TASK gives an O vacancy with 2 N in place of 2 O beside it near the interface of amorphous HfO2 on amorphous SiO2 (1.2 Å into the amorphous HfO2 from interface 1) (remark: one site in one model; a metastable level in HSE06; a nearby site is lower; a lower state of another sort isn't counted; the same calculation in HSE06 missed its lab check) a (+1/0) charge transition level above the a-HfO2 VBM of 0.94 eV.